First-principles data

DFT-r2SCAN run on K3Na3Bi2 [P3m1], Rb substituting for K (next to 4 Bi, 1 K and 6 Na), 1 in 12 finished: ΔE_sub = 0.16 eV
DFT-PBEsol run on Cs2RbTiF6 [#87], O dopant on a F site (6-fold site), 1 of 18 replaced finished: ΔE_sub = -0.05 eV
r²SCAN+rVV10 run on La3MnGaSe7 [#173], Cl dopant on a Se site (site 2 of 3), 1 of 28 replaced (remark: not the ground state; doubtful: it includes the strain energy of another functional's geometry) finished: ΔE_sub = 0.06 eV
DFT-PBEsol run on ScZrP2 [#166], Ta dopant on a Zr site, 1 of 7 replaced finished: ΔE_sub = 1.74 eV
rev-vdW-DF2 run on Sc3Ni2In4 [#174], Ga dopant on an In site (11-fold site), 1 of 12 replaced (remark: doubtful: it includes the strain energy of another functional's geometry) finished: ΔE_sub = -0.40 eV
DFT-r2SCAN run on Mg2CdZn2Te5 [I-4m2], Cu substituting for Mg, 1 in 10 finished: ΔE_sub = 2.66 eV
r²SCAN+D3(BJ)-ATM run on orthorhombic LaTaO4, Sb dopant on a Ta site, 1 of 4 replaced finished: ΔE_sub = 5.52 eV
DFT-r2SCAN run on ordered In0.75Al0.25P0.625Sb0.375 [#6], Ru dopant on an In site (site 5 of 6), 1 of 12 replaced finished: ΔE_sub = 1.72 eV
DFT-PBEsol run on CsCaAt3 [#194], Rb dopant on a Cs site, 1 of 6 replaced (remark: doubtful: a reported test of magnetic order or of stability may not show what is said of it) finished: ΔE_sub = 0.32 eV
PET-OMat-S (machine-learned potential) run on Pb2As3O6Br [#11], Cl dopant on a Br site, 1 of 4 replaced finished: ΔE_sub = -0.31 eV
DFT-r2SCAN run on Sc3Co8Sn [P3m1], Fe substituting for Co (site 1 of 4), 1 in 24 finished: ΔE_sub = -0.04 eV
DFT-PBEsol run on famatinite-type Cu3SbSe4, Li dopant on a Cu site (site 1 of 2), 1 of 12 replaced finished: ΔE_sub = -1.47 eV